DFT results

With PBE+U, we obtain for NaCdCrF$_6$ [P$\bar{3}$1c] a ΔE$_f$ of -2.88 eV/atom.